First-principles data

Within r²SCAN, silver cobalt oxide in R3̄m (+1.5% uniaxial strain along [0001], other dimensions held) is found to have an energy relative to the unstrained structure of 3.109 meV/atom and a uniaxial normal stress (compression negative) of 5.971 GPa.